Relaxed structures from a DFT study of a Ga vacancy near the interface of Al2O3 on As-terminated In0.5Ga0.5As(001)

They can include metastable forms and reference structures, such as a clean host or a free molecule. Learned potentials proposed many of the starting structures, and made any amorphous part.

A periodic cell (Al116As112Ga47H8In48O162, charge +1), relaxed in HSE06:
493
Lattice="11.849 11.7451 0 -11.849 11.7451 0 -0.5169 -0.4714 31.2563" pbc="T T T"
As 4.151 4.704 0.201
As 0.939 12.436 0.237
As -10.917 12.452 0.222
As 7.936 13.782 0.247
As 4.144 16.428 0.203
As -3.717 7.71 0.286
As -3.898 13.786 0.251
As -3.737 19.443 0.277
As -1.21 4.801 0.399
H 5.251 5.736 0.404
As -1.218 16.529 0.401
H 5.245 17.456 0.412
As 0.656 6.466 0.493
As 0.648 18.196 0.497
As -8.382 9.328 0.631
As 3.453 9.313 0.629
As -2.236 9.663 0.662
As 9.587 9.653 0.656
In -6.054 8.692 1.544
In 5.778 8.681 1.545
In -0.057 2.722 1.555
Ga -9.194 11.447 1.606
Ga 2.661 11.431 1.627
In -0.053 14.456 1.565
In 5.715 14.643 1.677
In -6.127 14.662 1.661
Ga -3.321 11.716 1.761
Ga 8.504 11.708 1.752
Ga 2.619 5.69 1.897
Ga -2.838 5.895 1.883
In -0.141 8.573 1.891
Ga 2.615 17.421 1.899
Ga -2.854 17.63 1.875
In -0.169 20.303 1.881
As -7.732 13.034 3.009
As 4.122 13.004 3.039
As -4.483 4.375 3.114
As -1.766 13.1 3.129
As 10.067 13.102 3.1
As -4.478 16.109 3.124
As 4.178 7.16 3.187
As -4.604 10.139 3.213
As 7.227 10.126 3.211
As 4.18 18.91 3.168
As 1.41 4.082 3.288
As 1.405 10.08 3.329
As 1.408 15.815 3.297
As 1.381 21.834 3.284
As -1.693 7.255 3.528
As -1.725 18.992 3.523
In -6.197 11.639 4.634
In 11.552 11.558 4.63
Ga -3.167 14.539 4.607
Ga 8.666 14.534 4.578
In 5.703 5.679 4.689
Ga 2.809 8.58 4.724
In -0.254 11.58 4.669
In 5.633 11.577 4.679
Ga -9.006 14.437 4.672
Ga 2.849 14.428 4.687
In 5.706 17.441 4.684
Ga 2.788 20.342 4.667
In -0.114 5.608 4.785
Ga -3.194 8.721 4.775
Ga 8.619 8.703 4.779
In -0.147 17.341 4.769
As -1.845 4.212 6.147
As -7.733 10.126 6.126
As -10.465 12.984 6.082
As 1.436 12.979 6.136
As -4.544 13.06 6.105
As 7.29 13.06 6.078
As 4.167 4.165 6.174
As 1.472 7.104 6.235
As -4.572 7.199 6.163
As 4.15 10.04 6.228
As -1.799 10.149 6.213
As 10.016 10.145 6.199
As -1.832 15.94 6.185
As 4.164 15.933 6.162
As -4.588 18.91 6.187
As 1.435 18.884 6.16
In -0.255 2.669 7.532
Ga -3.186 5.728 7.613
In -0.17 8.625 7.619
In -6.139 8.685 7.632
Ga -9.166 11.514 7.581
Ga -3.164 11.63 7.619
Ga 8.611 11.593 7.597
In -0.152 14.486 7.586
In 5.747 14.489 7.637
Ga 2.785 17.423 7.612
Ga -3.203 17.451 7.642
In -0.217 20.344 7.591
Ga 2.841 5.635 7.688
Ga 2.776 11.529 7.652
In -6.076 14.511 7.664
In 5.686 8.518 7.774
As 1.344 4.132 9.04
As -4.55 4.271 9.092
As -1.796 7.18 9.09
As 1.438 10.048 9.129
As 7.294 10.115 9.1
As -4.536 10.17 9.082
As -7.781 13 9.058
As -1.744 13.039 9.066
As 4.141 13.03 9.108
As 9.991 13.039 9.054
As 1.401 15.985 9.074
As -1.82 18.919 9.097
As 4.125 18.919 9.063
As 1.37 21.811 9.083
As -4.545 15.999 9.163
As 4.211 6.912 9.32
As 2.847 2.836 10.533
In -0.157 11.575 10.546
In 11.593 11.559 10.475
Ga -3.098 14.518 10.508
Ga 2.776 14.534 10.544
Ga 8.674 14.541 10.519
In -0.228 17.426 10.545
Ga 2.763 20.351 10.548
In -0.254 5.635 10.552
Ga 2.833 8.554 10.568
Ga -3.166 8.697 10.564
Ga 8.675 8.674 10.57
In -6.084 11.628 10.615
In 5.744 11.587 10.599
In 5.684 17.473 10.569
In -6.164 17.065 11.011
As 1.351 1.379 11.877
As -1.833 4.208 12.047
As 1.321 7.149 11.998
As -4.572 7.226 11.999
As 4.178 10.044 12.014
As -7.676 10.076 11.975
As -1.793 10.186 12.029
As 10.064 10.158 12.047
As 1.379 13.115 12.002
As 7.34 13.129 12.025
As -4.509 13.193 12.022
As -4.551 18.928 12.012
As 1.36 18.9 11.998
As -1.781 15.956 12.053
As 4.117 15.989 12.06
In -6.09 15.001 13.188
Ga 2.789 11.592 13.323
Ga -9.001 11.687 13.27
Ga -3.235 5.727 13.422
Ga -3.149 17.506 13.445
In -0.182 2.827 13.544
In -0.239 8.688 13.513
Ga 8.762 11.734 13.485
Ga -3.108 11.765 13.482
In 5.78 14.586 13.55
Ga 2.67 17.421 13.497
In -0.15 20.434 13.484
In -6.108 8.666 13.575
In 5.803 8.667 13.562
In -0.168 14.552 13.594
Ga 2.339 6.019 13.87
As -7.648 13.26 14.586
As 1.408 10.247 14.824
As -10.398 10.329 14.756
As 4.141 13 14.803
As -1.923 7.179 14.873
As -4.458 10.3 14.863
As 7.417 10.287 14.906
As -1.814 18.934 14.883
As 4.001 18.905 14.914
As 4.067 7.194 15.007
As -4.522 16.192 15.033
As -1.697 1.364 15.117
As -4.566 4.428 15.059
As -1.722 13.106 15.134
As 1.386 15.997 15.145
As 1.301 4.249 15.197
Ga -8.988 8.935 16.234
In -6.237 11.698 16.227
Ga -3.109 8.82 16.322
Ga 8.819 8.81 16.312
Ga 2.84 8.933 16.341
In 5.638 11.57 16.379
Ga -8.997 14.298 16.383
Ga 2.786 14.287 16.423
Ga -3.149 2.95 16.45
In -0.411 5.845 16.525
Ga -3.154 14.701 16.451
In -0.294 17.56 16.504
In 5.577 5.726 16.595
In -11.904 11.547 16.576
In -0.101 11.542 16.607
In 5.49 17.513 16.566
As -5.311 8.041 17.497
As 0.72 8.018 17.512
As 6.597 8.005 17.51
As 0.776 19.784 17.463
H -3.458 12.084 17.698
H 8.446 12.091 17.731
As -9.686 12.353 17.735
As -4.542 13.145 17.745
As 4.576 15.295 17.747
As -7.161 9.735 17.768
As 2.119 12.322 17.774
As 7.338 13.127 17.762
As -7.259 15.295 17.758
As -1.23 9.504 17.915
As 4.71 9.625 17.886
As -1.167 21.264 17.904
As -1.847 16.279 18.247
As -1.873 4.508 18.266
H 1.144 19.541 18.911
H 1.013 7.707 18.965
Al 3.022 3.97 19.441
Al 3.017 15.711 19.442
O 1.42 4.68 19.75
O -2.258 11.541 19.728
O 9.612 11.524 19.739
O -4.974 5.933 19.81
O 1.417 16.423 19.756
O -4.958 17.665 19.827
O 0.012 1.972 19.941
Al -0.149 3.76 19.866
Al -4.944 7.874 19.895
Al 6.928 7.861 19.91
Al -0.159 15.511 19.867
Al -3.222 5.738 19.977
O -0.003 13.723 19.957
Al -3.201 17.476 19.979
Al -10.258 12.811 20.051
Al 1.568 12.809 20.072
O -4.915 9.644 20.184
O 6.954 9.632 20.192
Al -4.383 13.511 20.18
Al 7.474 13.505 20.198
O -7.335 12.113 20.319
O 4.531 12.107 20.311
O -3.08 7.512 20.39
O -3.063 19.251 20.397
Al -1.432 1.067 20.495
O -2.704 2.351 20.518
Al -3.519 10.696 20.505
Al 8.342 10.69 20.516
Al -1.45 12.822 20.495
O -2.719 14.107 20.516
O 3.834 5.18 20.56
Al 5.637 10.835 20.624
Al -6.218 10.85 20.631
O 2.757 14.248 20.63
O -9.088 14.254 20.628
O 3.828 16.924 20.561
O 6.098 14.547 20.707
O -5.752 14.552 20.71
Al -7.346 13.72 20.774
Al 4.502 13.714 20.767
Al -6.372 5.772 20.869
Al 5.487 5.765 20.877
O -4.724 11.937 20.94
O 7.134 11.927 20.944
Al 2.144 5.853 21.046
Al 2.138 17.596 21.046
O -6.401 7.538 21.078
O 5.461 7.53 21.085
O -10.708 11.626 21.238
O 1.128 11.633 21.27
O 2.642 7.533 21.405
O 2.638 19.277 21.404
O -0.689 3.875 21.589
O -3.103 4.975 21.598
O 0.403 6.395 21.598
O -0.693 15.62 21.595
O -3.097 16.722 21.607
O 0.399 18.141 21.605
Al -2.016 8.268 21.657
Al -2.003 20.008 21.663
O -0.31 8.895 21.841
O -0.302 20.646 21.837
O -2.713 9.901 21.864
O 9.144 9.893 21.875
Al -2.504 3.34 22.011
Al -7.708 8.338 22.011
Al 4.15 8.332 22.008
O 4.743 10.049 22.014
O -7.109 10.054 22.016
Al -2.507 15.084 22.017
O -1.331 0.761 22.272
Al -11.195 10.417 22.346
O -1.351 12.509 22.272
O -5.602 5.143 22.391
Al 1.085 7.863 22.383
Al 0.645 10.41 22.359
O -5.599 16.886 22.403
Al 1.087 19.611 22.382
O 2.001 4.774 22.5
O -7.432 14.414 22.5
O 4.416 14.413 22.496
Al -5.662 15.086 22.462
Al 6.183 15.087 22.455
O 1.999 16.52 22.504
Al 0.201 4.997 22.63
O -4.047 14.312 22.647
O 7.801 14.311 22.637
Al 0.199 16.741 22.635
Al 2.725 3.216 22.758
Al 2.724 14.961 22.756
Al -3.923 5.905 22.92
Al -3.917 17.652 22.926
O -2.582 7.183 22.977
O -9.913 9.413 23.018
O 1.927 9.408 23.025
O -2.571 18.928 22.986
Al -2.116 10.87 23.213
Al 9.742 10.862 23.222
Al -0.425 1.863 23.33
O 1.253 2.436 23.305
Al -0.427 13.606 23.326
O 1.25 14.181 23.304
Al -7.051 10.988 23.583
Al 4.801 10.988 23.579
O -1.739 3.015 23.667
O -7.744 7.733 23.713
O 4.11 7.73 23.712
O -5.952 12.503 23.746
O 5.9 12.505 23.743
O -1.737 14.76 23.673
O -0.443 10.742 23.809
O -0.429 22.49 23.807
O -3.376 11.781 24.015
O 8.479 11.783 24.01
Al -4.373 13.241 24.017
Al 7.478 13.242 24.01
O 1.244 7.303 24.08
O -8.303 12.268 24.12
O 3.549 12.266 24.117
O 1.239 19.061 24.083
O -4.762 7.051 24.237
O -4.756 18.805 24.235
O -0.394 5.178 24.317
O -5.725 14.905 24.312
O 6.124 14.909 24.305
O -0.393 16.926 24.323
O -3.527 4.864 24.382
O -5.716 10.02 24.373
O 6.136 10.023 24.37
Al -7.204 13.692 24.439
Al 4.646 13.692 24.435
O -3.525 16.611 24.389
O -2.803 9.448 24.509
O 9.053 9.454 24.515
O 3.233 3.303 24.616
Al -3.045 7.727 24.618
Al -9.268 8.583 24.553
Al 2.584 8.576 24.551
O 3.231 15.046 24.614
Al -3.039 19.477 24.622
Al -6.461 7.186 24.782
Al 5.395 7.187 24.78
O -8.08 9.976 24.846
O 3.77 9.973 24.842
Al -1.883 4.299 24.896
Al -1.88 16.043 24.902
O -0.017 1.406 25.001
Al -4.135 10.458 24.956
Al 7.717 10.463 24.954
O -0.019 13.146 24.997
Al -5.168 4.643 25.101
Al -5.165 16.384 25.104
Al 1.537 2.391 25.208
Al 1.534 14.131 25.207
O 5.116 5.483 25.26
Al 0.826 6.097 25.317
O 5.109 17.226 25.259
Al 0.822 17.856 25.318
Al -11.968 11.467 25.39
Al -0.124 11.464 25.39
Al 3.028 11.449 25.666
Al -8.82 11.452 25.67
Al 3.604 4.617 25.809
O -3.948 13.415 25.81
O 7.901 13.417 25.805
Al 3.597 16.359 25.808
O 2.482 5.904 25.938
O -2.267 6.992 25.95
O -10.486 10.743 25.931
O 1.36 10.743 25.929
O 2.475 17.647 25.938
Al -6.525 9.846 25.99
Al 5.325 9.847 25.986
O -2.266 18.741 25.955
O 0.997 3.682 26.238
O 0.995 15.415 26.243
O -6.521 8.089 26.314
O 5.331 8.09 26.311
O 2.232 8.438 26.306
O -9.381 13.049 26.28
O 2.468 13.045 26.278
O -6.901 13.721 26.26
O 4.949 13.723 26.256
O 2.233 20.183 26.308
O -1.983 3.456 26.443
O -1.983 15.2 26.448
O -1.514 11.795 26.483
O 10.336 11.796 26.479
Al -2.32 1.67 26.599
O -4.731 10.243 26.591
O 7.119 10.245 26.589
Al -2.32 13.415 26.603
O 6.82 15.849 26.747
Al -5.288 14.083 26.763
Al 6.561 14.086 26.758
O -5.029 15.845 26.75
O 0.307 6.708 26.906
O -7.426 11.11 26.874
O 4.421 11.107 26.872
O 0.306 18.457 26.911
Al -1.252 7.55 27.24
Al -1.254 19.299 27.247
O -0.696 9.249 27.265
Al 1.144 9.554 27.334
O -0.695 20.997 27.268
Al 1.145 21.299 27.336
O 3.519 3.855 27.449
O 3.515 15.597 27.449
Al 2.158 6.988 27.465
Al -8.342 13.781 27.533
Al 3.505 13.777 27.531
Al 2.157 18.732 27.468
Al 1.116 3.652 27.974
Al -6.636 7.613 28.047
Al 5.214 7.615 28.045
Al -1.21 10.825 27.986
Al 10.639 10.828 27.984
Al 1.116 15.391 27.977
O 3.84 6.525 28.245
O 3.839 18.267 28.247
Al -2.151 3.707 28.301
Al -5.088 4.845 28.347
Al -4.149 10.014 28.254
Al 7.702 10.013 28.251
Al -2.151 15.45 28.306
Al -5.087 16.59 28.348
O -2.469 1.933 28.366
O -5.256 6.578 28.432
O 6.595 6.579 28.425
O -3.445 8.461 28.393
O 8.408 8.461 28.39
O -11.37 11.126 28.37
O 0.479 11.121 28.374
O -2.469 13.676 28.37
O -4.943 13.772 28.428
O 6.905 13.773 28.424
O 1.864 2.126 28.616
O 1.791 8.447 28.646
Al -7.088 11.217 28.637
Al 4.761 11.214 28.635
O 1.862 13.864 28.619
O 1.791 20.194 28.649
O -0.488 4.099 28.674
O 1.693 5.283 28.701
O -2.791 11.112 28.71
O 9.059 11.114 28.708
O -0.488 15.842 28.678
O 1.692 17.026 28.703
O -3.38 4.911 28.755
O -1.5 6.752 28.827
O -7.132 9.154 28.779
O 4.717 9.154 28.779
O -3.38 16.656 28.755
O -1.5 18.496 28.832
O -7.386 13.08 28.894
O 4.462 13.077 28.89
Al 3.621 4.889 28.969
O -5.292 11.172 29
O 6.557 11.171 28.997
Al 3.619 16.63 28.97
Al -3.403 6.853 29.1
Al -3.404 18.597 29.098
O -8.856 11.037 29.188
O 2.994 11.033 29.191
Al -3.848 12.544 29.197
Al 7.998 12.545 29.193
O -6.418 15.84 29.216
O 5.429 15.839 29.215
Al -0.075 5.728 29.33
Al -10.283 12.198 29.346
Al -0.075 17.47 29.333
Al 1.566 12.191 29.352
Al -8.775 9.274 29.579
Al 3.074 9.271 29.579
Al -6.176 14.097 29.694
Al 5.671 14.095 29.691
H -2.353 9.414 30.485
H -2.378 21.152 30.48

A periodic cell (Al116As112Ga47H8In48O162, net moment 1 μB), relaxed in HSE06:
493
Lattice="11.849 11.7451 0 -11.849 11.7451 0 -0.5169 -0.4714 31.2563" pbc="T T T"
As 4.155 4.706 0.199
As 0.945 12.442 0.238
As -10.911 12.459 0.224
As -3.899 13.79 0.246
As 7.935 13.783 0.242
As 4.148 16.429 0.202
As -3.715 7.711 0.288
As -3.734 19.446 0.277
As -1.209 4.803 0.4
H 5.255 5.737 0.4
As -1.214 16.533 0.401
H 5.251 17.457 0.407
As 0.657 6.468 0.495
As 0.651 18.201 0.497
As -8.379 9.332 0.633
As 3.456 9.317 0.629
As -2.234 9.665 0.663
As 9.59 9.656 0.656
In -0.055 2.725 1.561
In -6.053 8.694 1.551
In 5.779 8.682 1.552
Ga 2.665 11.434 1.632
Ga -9.191 11.45 1.61
In -0.05 14.46 1.569
In 5.719 14.646 1.682
In -6.124 14.666 1.666
Ga -3.319 11.719 1.763
Ga 8.505 11.71 1.756
Ga 2.623 5.692 1.898
Ga -2.835 5.898 1.888
In -0.139 8.575 1.896
Ga 2.62 17.425 1.9
Ga -2.85 17.634 1.877
In -0.166 20.307 1.885
As -7.728 13.036 3.012
As 4.127 13.006 3.043
As -4.478 4.378 3.12
As -1.762 13.102 3.13
As 10.069 13.104 3.104
As -4.474 16.114 3.127
As 4.181 7.16 3.191
As -4.6 10.142 3.216
As 7.231 10.129 3.215
As 4.183 18.911 3.172
As 1.413 4.086 3.291
As 1.409 10.082 3.333
As 1.415 15.819 3.298
As 1.384 21.839 3.288
As -1.69 7.256 3.533
As -1.72 18.995 3.526
In -6.192 11.642 4.642
In 11.557 11.563 4.64
Ga -3.163 14.541 4.612
Ga 8.671 14.537 4.589
In 5.707 5.682 4.697
Ga 2.812 8.581 4.732
In -0.251 11.583 4.676
In 5.637 11.58 4.688
Ga -9.003 14.441 4.679
Ga 2.853 14.432 4.694
In 5.71 17.444 4.693
Ga 2.792 20.346 4.674
In -0.109 5.611 4.795
Ga -3.191 8.724 4.781
Ga 8.623 8.706 4.787
In -0.141 17.344 4.775
As -7.728 10.128 6.132
As -10.461 12.99 6.09
As 1.439 12.984 6.141
As -4.541 13.066 6.11
As 7.295 13.063 6.086
As -1.838 4.212 6.157
As 4.17 4.166 6.178
As 1.475 7.107 6.244
As -4.568 7.202 6.171
As 4.154 10.042 6.233
As 10.02 10.148 6.206
As -1.796 10.153 6.218
As -1.825 15.941 6.186
As 4.17 15.933 6.17
As -4.583 18.915 6.193
As 1.439 18.888 6.167
In -0.242 2.678 7.553
Ga -3.179 5.732 7.625
In -0.168 8.63 7.632
In -6.134 8.69 7.643
Ga -9.157 11.522 7.592
Ga -3.162 11.634 7.626
Ga 8.617 11.597 7.611
In -0.152 14.486 7.598
Ga 2.789 17.425 7.621
Ga -3.197 17.451 7.647
In -0.214 20.348 7.604
Ga 2.845 5.634 7.7
Ga 2.777 11.531 7.661
In -6.075 14.514 7.677
In 5.754 14.491 7.653
In 5.689 8.519 7.787
As 1.348 4.145 9.062
As -4.539 4.272 9.103
As -1.793 7.182 9.099
As 1.441 10.054 9.133
As 7.297 10.12 9.109
As -4.533 10.176 9.092
As -7.779 13.007 9.07
As -1.745 13.041 9.077
As 4.147 13.028 9.118
As 9.998 13.043 9.064
As 1.405 15.987 9.081
As -1.819 18.922 9.104
As 4.131 18.921 9.071
As 1.375 21.817 9.09
As -4.542 16.008 9.165
As 4.208 6.921 9.323
Ga -3.155 2.807 10.541
In 11.604 11.568 10.491
Ga -3.107 14.52 10.519
As 2.855 2.854 10.559
In -0.216 5.689 10.585
Ga 2.797 8.535 10.59
Ga -3.154 8.707 10.574
Ga 8.672 8.675 10.586
In -6.079 11.64 10.626
In -0.161 11.569 10.558
In 5.743 11.58 10.621
Ga 2.779 14.532 10.553
In -0.227 17.428 10.555
In 5.694 17.476 10.58
Ga 2.769 20.356 10.557
In -6.171 17.077 11.017
As 1.355 1.392 11.893
As -4.559 7.228 12.005
As 4.182 10.025 12.021
As -7.669 10.079 11.981
As 1.384 13.11 12.008
As 7.348 13.131 12.031
As -4.522 13.211 12.041
As -4.56 18.938 12.027
As 1.362 18.905 12.005
As -1.799 4.215 12.055
As 1.377 7.124 12.053
As -1.778 10.174 12.051
As 10.068 10.163 12.055
As -1.781 15.959 12.06
As 4.123 15.99 12.066
In -6.139 15.032 13.193
Ga 2.796 11.578 13.326
Ga -8.996 11.694 13.276
Ga -3.211 5.728 13.425
Ga -3.158 17.507 13.45
Ga 2.725 5.628 13.547
In -0.192 8.653 13.511
Ga 8.763 11.735 13.501
Ga -3.107 11.765 13.472
Ga 2.675 17.424 13.501
In -0.151 20.436 13.497
In -0.151 2.847 13.592
In 5.773 8.633 13.617
In -6.098 8.667 13.579
In -0.166 14.549 13.595
In 5.788 14.586 13.559
As -7.658 13.264 14.605
As 1.419 10.243 14.835
As -10.394 10.333 14.764
As 4.144 12.997 14.805
As -1.895 7.169 14.881
As -4.448 10.298 14.867
As 7.417 10.278 14.908
As -1.82 18.935 14.89
As 4.007 18.908 14.921
As 4.009 7.165 14.979
As -4.539 16.201 15.036
As -1.694 1.366 15.124
As -4.554 4.431 15.059
As -1.721 13.104 15.133
As 1.388 15.998 15.146
As 1.366 4.266 15.186
Ga -8.985 8.938 16.241
In -6.234 11.698 16.222
Ga -3.088 8.813 16.316
Ga 8.815 8.812 16.327
Ga 2.851 8.9 16.338
In 5.645 11.567 16.381
Ga -9.043 14.308 16.387
Ga 2.79 14.289 16.421
Ga -3.164 14.703 16.434
Ga -3.132 2.964 16.459
In -0.351 5.819 16.502
In -0.294 17.561 16.504
In -6.344 5.77 16.567
In 5.543 5.756 16.572
In -0.094 11.538 16.605
In -11.9 11.552 16.589
As -5.3 8.043 17.498
As 0.724 8.013 17.515
As 6.603 8.005 17.527
As 0.78 19.783 17.467
H -3.448 12.086 17.692
H 8.449 12.101 17.729
As -4.536 13.143 17.738
As -7.152 9.738 17.773
As -9.677 12.343 17.751
As 2.121 12.335 17.781
As 7.341 13.138 17.751
As -7.267 15.291 17.755
As 4.577 15.295 17.753
As -1.223 9.502 17.918
As 4.725 9.633 17.906
As -1.162 21.262 17.912
As -1.847 16.278 18.247
As -1.868 4.528 18.262
H 1.151 19.535 18.915
H 1.016 7.708 18.97
Al 3.016 3.972 19.434
Al 3.015 15.714 19.443
O -2.26 11.541 19.732
O 9.602 11.519 19.744
O 1.414 4.677 19.753
O -4.975 5.931 19.814
O 1.415 16.424 19.758
O -4.953 17.66 19.835
O 0.005 1.968 19.943
Al -0.159 3.758 19.86
Al -4.943 7.872 19.894
Al 6.93 7.854 19.917
Al -0.16 15.511 19.866
Al -3.222 5.734 19.975
O -0.001 13.723 19.966
Al -3.196 17.474 19.979
Al -10.262 12.809 20.056
Al 1.571 12.81 20.079
O -4.916 9.642 20.188
O 6.954 9.618 20.213
Al -4.378 13.509 20.169
Al 7.469 13.503 20.179
O -7.336 12.122 20.319
O 4.502 12.111 20.325
O -3.084 7.509 20.396
O -3.058 19.246 20.403
Al -1.44 1.064 20.494
O -2.711 2.345 20.52
Al -3.522 10.695 20.505
Al 8.328 10.69 20.522
Al -1.45 12.82 20.495
O -2.716 14.105 20.518
O 3.83 5.176 20.564
Al 5.609 10.82 20.582
Al -6.224 10.852 20.618
O 3.826 16.926 20.565
O -9.097 14.261 20.653
O 2.752 14.261 20.66
O 6.101 14.55 20.706
O -5.74 14.558 20.705
Al -7.34 13.735 20.751
Al 4.504 13.72 20.767
Al -6.372 5.771 20.872
Al 5.487 5.757 20.876
O -4.727 11.938 20.934
O 7.11 11.926 20.917
Al 2.14 5.85 21.045
Al 2.137 17.598 21.048
O -6.401 7.537 21.081
O 5.459 7.52 21.089
O -10.71 11.629 21.25
O 1.123 11.634 21.276
O 2.637 7.53 21.406
O 2.636 19.28 21.406
O -0.692 3.868 21.589
O -3.103 4.973 21.6
O 0.398 6.392 21.6
O -0.692 15.62 21.595
O -3.094 16.72 21.609
O 0.398 18.143 21.607
Al -2.018 8.268 21.657
Al -2.005 20.011 21.664
O -0.313 8.893 21.843
O -0.304 20.646 21.842
O -2.715 9.901 21.866
O 9.142 9.896 21.879
Al -2.507 3.336 22.009
Al -7.708 8.339 22.009
Al 4.149 8.327 22.004
O 4.733 10.044 22.003
O -7.113 10.056 22.011
Al -2.506 15.083 22.017
O -1.335 0.757 22.273
O -1.354 12.507 22.275
O -5.602 5.143 22.396
Al 1.082 7.859 22.384
Al -11.196 10.416 22.351
Al 0.642 10.407 22.36
O -5.597 16.883 22.407
Al 1.085 19.611 22.384
O 1.998 4.771 22.5
O -7.422 14.414 22.493
O 4.423 14.413 22.5
Al -5.658 15.083 22.458
Al 6.186 15.087 22.456
O 1.998 16.521 22.505
Al 0.2 4.991 22.628
O 7.801 14.31 22.643
Al 0.2 16.74 22.634
Al 2.723 3.203 22.718
O -4.043 14.31 22.651
Al 2.721 14.953 22.727
Al -3.922 5.905 22.919
Al -3.915 17.651 22.923
O -2.581 7.183 22.98
O -9.914 9.413 23.021
O 1.922 9.405 23.028
O -2.571 18.929 22.988
Al -2.116 10.876 23.209
Al 9.744 10.869 23.219
Al -0.424 1.863 23.323
O 1.253 2.434 23.295
Al -0.425 13.606 23.323
O 1.25 14.182 23.297
Al -7.051 10.99 23.577
Al 4.799 10.986 23.564
O -1.74 3.011 23.667
O -7.744 7.735 23.713
O 4.107 7.729 23.711
O -5.952 12.501 23.748
O 5.899 12.501 23.747
O -1.735 14.759 23.673
O -0.445 10.742 23.811
O -0.43 22.49 23.811
O -3.378 11.78 24.015
O 8.476 11.782 24.01
Al -4.375 13.24 24.018
Al 7.476 13.241 24.012
O 1.243 7.299 24.082
O -8.304 12.268 24.114
O 3.546 12.265 24.109
O 1.239 19.061 24.085
O -4.763 7.049 24.24
O -4.757 18.801 24.238
O -0.395 5.174 24.315
O -5.723 14.903 24.312
O 6.126 14.907 24.309
O -0.393 16.926 24.323
O -3.526 4.864 24.383
O -5.718 10.017 24.369
O 6.133 10.016 24.36
Al -7.206 13.695 24.43
Al 4.643 13.693 24.428
O -3.523 16.611 24.389
Al 2.583 8.574 24.549
O -2.804 9.446 24.512
O 9.052 9.451 24.519
O 3.232 3.3 24.605
Al -3.045 7.726 24.62
Al -9.267 8.583 24.552
O 3.228 15.044 24.608
Al -3.04 19.475 24.624
Al -6.462 7.185 24.781
Al 5.393 7.186 24.777
O -8.081 9.977 24.845
O 3.768 9.974 24.837
Al -1.883 4.295 24.893
Al 7.712 10.458 24.945
Al -1.879 16.042 24.899
O -0.013 1.41 24.996
Al -4.137 10.456 24.952
O -0.014 13.147 24.993
Al -5.168 4.645 25.098
Al -5.165 16.386 25.097
Al 1.544 2.396 25.194
Al 1.54 14.135 25.197
O 5.114 5.481 25.257
Al 0.828 6.089 25.316
O 5.107 17.226 25.258
Al 0.823 17.852 25.318
Al -11.965 11.473 25.389
Al -0.123 11.467 25.388
Al -8.819 11.455 25.666
Al 3.028 11.45 25.659
Al 3.602 4.613 25.799
O -3.947 13.415 25.811
O 7.902 13.417 25.806
Al 3.595 16.356 25.802
O 2.485 5.904 25.936
O -10.486 10.746 25.933
O 1.36 10.744 25.93
O 2.477 17.648 25.938
O -2.268 6.993 25.954
Al -6.528 9.847 25.986
Al 5.321 9.847 25.977
O -2.265 18.74 25.957
O 1.002 3.686 26.23
O 0.998 15.418 26.238
O -6.522 8.089 26.313
O 5.328 8.091 26.309
O 2.233 8.44 26.305
O 2.468 13.045 26.273
O -9.382 13.052 26.275
O -6.902 13.723 26.256
O 4.947 13.723 26.253
O 2.234 20.185 26.309
O -1.982 3.456 26.443
O -1.982 15.201 26.447
O -1.511 11.798 26.482
O 10.341 11.8 26.479
Al -2.321 1.671 26.599
O -4.735 10.243 26.589
O 7.115 10.245 26.581
Al -2.32 13.416 26.602
O -5.029 15.849 26.746
O 6.82 15.851 26.745
Al -5.29 14.087 26.757
Al 6.559 14.088 26.754
O 0.31 6.706 26.904
O -7.427 11.111 26.872
O 4.419 11.106 26.867
O 0.308 18.457 26.911
Al -1.248 7.548 27.239
Al -1.253 19.299 27.247
O -0.695 9.249 27.265
Al 1.145 9.556 27.333
O -0.694 20.997 27.269
Al 1.146 21.301 27.336
O 3.517 3.856 27.444
O 3.514 15.597 27.446
Al 2.159 6.99 27.461
Al -8.341 13.782 27.527
Al 3.505 13.777 27.526
Al 2.158 18.734 27.467
Al 1.119 3.653 27.967
Al -6.636 7.615 28.047
Al 5.214 7.616 28.042
Al -1.211 10.825 27.984
Al 10.64 10.83 27.983
Al 1.117 15.392 27.973
O 3.84 6.527 28.245
Al 7.7 10.015 28.243
O 3.839 18.269 28.248
Al -2.15 3.708 28.299
Al -5.088 4.845 28.346
Al -4.152 10.016 28.252
Al -2.151 15.452 28.304
Al -5.087 16.592 28.343
O -2.47 1.934 28.366
O -5.256 6.579 28.432
O 6.594 6.581 28.424
O -3.449 8.463 28.397
O 8.407 8.463 28.387
O -11.37 11.126 28.372
O 0.477 11.122 28.375
O -2.469 13.678 28.37
O -4.944 13.774 28.423
O 6.904 13.774 28.42
O 1.863 2.127 28.611
O 1.792 8.448 28.645
Al -7.088 11.22 28.634
Al 4.76 11.214 28.63
O 1.862 13.865 28.616
O 1.793 20.195 28.649
O -0.486 4.099 28.669
O 1.694 5.281 28.7
O -2.792 11.114 28.706
O 9.057 11.115 28.702
O -0.486 15.842 28.674
O 1.693 17.025 28.703
O -3.38 4.911 28.754
O -1.498 6.752 28.827
O -7.132 9.156 28.778
O 4.717 9.155 28.778
O -3.38 16.657 28.753
O -1.5 18.497 28.832
O -7.387 13.082 28.89
O 4.461 13.077 28.886
Al 3.619 4.89 28.965
O -5.293 11.175 28.997
O 6.557 11.172 28.991
Al 3.619 16.63 28.967
Al -3.402 6.854 29.101
Al -3.404 18.599 29.098
O -8.855 11.038 29.186
O 2.994 11.034 29.188
Al -3.849 12.548 29.194
Al 7.996 12.546 29.19
O -6.418 15.841 29.211
O 5.429 15.839 29.212
Al -0.074 5.726 29.333
Al -10.282 12.201 29.345
Al -0.075 17.469 29.334
Al 1.567 12.193 29.351
Al -8.774 9.276 29.58
Al 3.074 9.272 29.579
Al -6.176 14.099 29.69
Al 5.67 14.094 29.689
H -2.349 9.416 30.487
H -2.374 21.158 30.481
